## OsAl (Pm-3m, No. 221), suspended (111)-oriented film, 3.03 nm in thickness,, 35 atomic planes thick, aluminum outermost on each side
PBEsol on rescaled r²SCAN geometries results
remark: not checked against measurements
energy ΔE above the bulk crystal at T = 0 K with Al metal as the reservoir for atoms in excess of stoichiometry: 0.126 eV/atom
surface energy per nominal area at 0 K (excess atoms referenced to Al metal): 2.27 J m⁻²

## TaC (Fm-3m, No. 225), suspended (111)-oriented film, 0.39 nm in thickness,, 3 atomic planes thick, tantalum outermost on each side
r²SCAN results
remark: not checked against measurements
energy ΔE above the bulk crystal at T = 0 K with Ta metal as the reservoir for atoms in excess of stoichiometry: 0.808 eV/atom
surface energy per nominal area at 0 K (excess atoms referenced to Ta metal): 2.25 J m⁻²

## Ru₂Al₃ (I4/mmm, No. 139), suspended (110)-oriented film, 0.65 nm in thickness,, 3-layer slab
PBEsol on rescaled r²SCAN geometries results
remark: not checked against measurements
energy per atom relative to the bulk crystal at 0 K: 0.584 eV/atom
(E − E_bulk)/A at 0 K (A the nominal surface area): 2.26 J m⁻²